Calculated properties

| crystal | symmetry | theory | remark | result |
|---|---|---|---|---|
| AuCu4Ho | F-43m, #216 | r²SCAN | 4f moments left out | net magnetic moment μ 0.00 Bohr magnetons per atom |
| B$_{46}$C$_{13}$ | #1 | r²SCAN | - | E$_{f}$ -0.10 eV/atom |